Simulation summary

compound & symmetry & system & functional & result \\
\hline
Fe$_{5}$Co & P-3m1 & Cu dopant on a Fe site (site 3 of 3), -0.8% biaxial strain in the (0001) plane (cubic {111}), 20% Cu substitution & GGA-PBE & length of lattice vector a 2.466 Å; c-axis lattice parameter 12.81 Å; ⟨d⟩ from the doped site to its 12 NNs 2.530 Å \\
PtPdSi$_{2}$(010) surface & Pmn2$_{1}$ & thickness t = 16.7 Å & GGA-PBEsol & electron work function 4.94 eV \\